{"compound": "Mg2 N3 Nb1", "space_group": "C2/c", "method": "r²SCAN", "density [g/cm³]": 4.14, "energy above competing phases [meV/atom]": -165, "cohesive energy [eV/atom]": 5.28}
{"compound": "Ga1 Mo1 Ni1 O4", "space_group": "Imma", "method": "r²SCAN+U", "density [g/cm³]": 6.25, "energy above competing phases [meV/atom]": 17}